DFT results

Crystal; Symmetry; Functional; ¹¹⁹Sn QS [mm/s]
Sn(BF4)2; C2; r²SCAN; 0.34